rhombohedral CaTl2Se2 in R-3m, no. 166 by DFT-HSE06 → calculated bandgap 1.36 eV
Sr3Sn2O7 in Cmc21 by DFT-HSE06 → calculated bandgap 4.12 eV
CsCl-type CsI in Pm-3m, no. 221 by DFT-HSE06 → calculated bandgap 4.96 eV; vs measured: band gap = 6.3 eV (B2 (CsCl-type))
monoclinic WNiBiNaO6 in P2_1, no. 4 by DFT-HSE06 → calculated bandgap 3.66 eV